1. ABC-type thermal ALD of Ir on Ir(111) (A = IrCl3, B = CH3CH2I, C = H2), doses: 10 Pa for 2 s then 100 Pa for 10 s then 100 Pa for 10 s, with 5 s purges: a mean-field microkinetic model on RPBE//rev-vdW-DF2 (worse than guessing on published processes) (remark: this model missed its lab check; unlimited, CVD-like growth from an endless supply of gas, with solid C favoured) net areal density of Ir atoms added per cycle at 300 °C 16 atoms/nm², net areal density of Ir atoms added per cycle at 400 °C 740 atoms/nm²